Calculated properties

rutile HfO2 (P42/mnm) was studied in AM05, where its conduction-band effective mass equals 0.71 m_e.
Within MACE-MPA-0 (machine-learned potential), GaTiTaO6 (P42nm) (at 2.5 GPa) is found to have a V/N of 10.9 Å³/atom.